AlN, 2D sheet by HSE06@PBE => theoretical bandgap 4.1 eV
Al2GaInO6 (R3, no. 146), (0001) biaxial strain, ε = +1% by GGA-PBE => elastic strain energy 2.565 meV atom⁻¹, avg. in-plane stress (+ = tension) 4.314 GPa